Calculated properties

Sr2Pt3AuSi4 (space group #115), Li atom occupying an Au lattice site, 1/4 substitution
functional: r2SCAN+rVV10
DOS near E_F (about ±0.4 eV): 0.402 states/eV per atom

Zr10Si7 (space group P-31m), As substituting for Si (6-fold site), 1 in 21
functional: r2SCAN
ΔE_sub: -1.4 eV

Hg2ZnS3 (space group #5), Ga atom occupying a Hg lattice site, 25% Ga-doped
functional: r2SCAN
calculated largest energy gap near the Fermi level: 0.412 eV
calculated energy separation between the highest filled and lowest empty states: 0.000 eV

PtS2 (space group #166), atomically thin sheet, 2 ML
functional: rev-vdW-DF2
remark: doubtful
conduction-band effective mass: 0.36 mₑ

(10-10) SrMgAl4 surface (space group #191), 8.0 Å thin film
functional: r2SCAN+SOC
surface energy γ: 1.0 J m-2

AgCrTiS4 (space group #3), Ta atom occupying a Ti lattice site (site 2 of 2), 1/4 substitution
functional: SCAN+rVV10
total spin moment per cell: 11 μB
maximum site-projected spin moment: 2.860 μB

Zr2Si (space group #140), Nb atom occupying a Zr lattice site, 1/16 substitution
functional: HISS
DOS near E_F (about ±0.4 eV): 0.325 states/eV per atom

(100) Y4ScSb5 surface (space group #87), 19.1 Å thin film
functional: PBEsol
DOS near E_F (about ±0.2 eV): 0.147 states/eV per atom

NbW2S5Te (space group #8), As atom occupying a S lattice site (site 2 of 5), 20% As-doped
functional: HSE06+D3(BJ)
DOS near E_F (about ±0.4 eV): 0.325 states/eV per atom

TaNbFe2B2 (space group #38), neutral vacancy on the Nb sublattice, periodic cell with 30 atoms
functional: HISS
DOS near E_F (about ±0.4 eV): 0.211 states/eV per atom
spin polarisation of the electronic states near the Fermi level: -10.99 %
total spin moment per cell: 25.67 μB
maximum site-projected spin moment: 3.129 μB

(001) ScIrAl2 surface (space group #63), 14.0 Å thin film
functional: SevenNet-0 (machine-learned potential)
surface energy γ: 1.3 J m-2

Ba4AgGe (space group #15)
functional: r2SCAN
cell length a: 10.82 Å
lattice parameter b: 15.25 Å
cell parameter along the c axis: 8.028 Å
mass density: 4.644 g/cc
⟨d_NN⟩: 3.413 Å
∠(a, c) of the conventional cell: 128.0 °

Sn2Ge9Si (space group #156)
functional: HISS
calculated largest energy gap near the Fermi level: 0.300 eV
calculated energy separation between the highest filled and lowest empty states: 0.300 eV

(111) PuRh3 surface (space group #221), 4.5 Å thin film
functional: rev-vdW-DF2
E_vac − E_F: 4.2 eV

Zr4GaSnC2 (space group #187)
functional: PET-OMAD-S (machine-learned potential)
softest optical mode frequency at q = 0 (negative if unstable): 65.46 cm-1

(100) ZrTaCoSi2 surface (space group #119), 3.8 Å thin film
functional: PBEsol
DOS near E_F (about ±0.2 eV): 0.959 states/eV per atom
maximum site-projected spin moment: 0.000 μB

(110) Heusler ScPd2Ga surface, 6.7 Å thin film
functional: PBEsol
DOS near E_F (about ±0.2 eV): 0.644 states/eV per atom

Ba3Sc2Bi4 (space group #12)
functional: r2SCAN0
calculated largest energy gap near the Fermi level: 1.853 eV
calculated energy separation between the highest filled and lowest empty states: 1.853 eV

In3Ga2PSb4 (space group #44), Sn atom occupying a Sb lattice site (site 1 of 4), 1/12 substitution
functional: vdW-DF2
remark: doubtful: it includes the strain energy of another functional's geometry
ΔE_sub: 0.5 eV

ordered Hg0.5Zn0.5Te (space group #21), neutral vacancy on the Te sublattice (site 2 of 2), 24-atom supercell, referenced to the pure elements
functional: PET-OMAD-S (machine-learned potential)
formation energy E_f: 1.8 eV

RbSbS2 (space group #2)
functional: r2SCAN+D3(BJ)-ATM
calculated largest energy gap near the Fermi level: 2.012 eV
calculated energy separation between the highest filled and lowest empty states: 2.012 eV

W2C, (11-20) slab, thickness: approx. 10 Å
functional: PBEsol
E_vac − E_F: 3.9 eV

RhSn4 (space group #142)
functional: r2SCAN
atomic volume: 23 Å³ per atom

Ca3Ni2O6 (space group I4/mmm)
functional: HSE06
maximum site-projected spin moment: 0.881 μB

SrMgSi (space group #62), La atom occupying a Sr lattice site, 1/16 substitution
functional: PBEsol+D3(BJ)
calculated energy separation between the highest filled and lowest empty states: 0.000 eV

Y5CN4 (space group R-3m), neutral C interstitial, 30-atom cell, from the pure elements
functional: PET-OMat-S (machine-learned potential)
formation energy E_f: -1.3 eV

Sc3PtAu2In3 (space group #157), Ni atom occupying an Au lattice site, 1/6 substitution
functional: PBEsol
DOS near E_F (about ±0.4 eV): 0.513 states/eV per atom

Sr2MgS3 (space group P-3m1), neutral S vacancy (next to 3 Mg and 3 Sr), 24-atom cell
functional: HSE06
calculated largest energy gap near the Fermi level: 2.076 eV
calculated energy separation between the highest filled and lowest empty states: 0.824 eV

damiaoite (PtIn2)
functional: r2SCAN
enthalpy of formation: -0.6 eV/atom

Cu4InGaAl2S8 (space group #38)
functional: revM06
onset of the high-absorption region (α ≥ 10/μm): 4.750 eV
reflectivity at 589 nm: 15.35 %
refractive index at a wavelength of 589 nm: 2.288
imaginary refractive index (589 nm): 0.000
refractive index at a wavelength of 193 nm: 2.884
imaginary refractive index (193 nm): 0.575

CaLaAgTe3 (space group #11)
functional: optB86b-vdW
remark: doubtful: it includes the strain energy of another functional's geometry
enthalpy of formation: -1.3 eV/atom

Zr3Pt3ZnAl2, (010) slab, film thickness ca. 12 Å, Miller–Bravais indices {10-10} in the hexagonal parent, Pd substitution at the outermost Pt positions
functional: HISS+SOC
DOS near E_F (about ±0.2 eV): 0.458 states/eV per atom